barium gold germanide (Ba₃Au₂Ge₄), slab cut parallel to the (001) plane, thickness: approx. 9 Å, indexing: ordered cell, substitution: Sr for outermost Ba
functional: DFT-r2SCAN
work function Φ: 3.6 eV

Sc-Pd-In compound Sc₃Pd₂In₃ (P6̄2m), (101̄0) face, 12.8 Å thick
functional: r²SCAN+rVV10+SOC
work function Φ: 3.7 eV